Simulation summary

Formula & Space group & Method & Volume per atom [Å³/atom] \\
\hline
Ti$_{2}$CuAl & Pmmm & PET-OMAD-S (machine-learned potential) & 15 \\
ScAgZnAl & F-43m & PET-OMAD-S (machine-learned potential) & 17 \\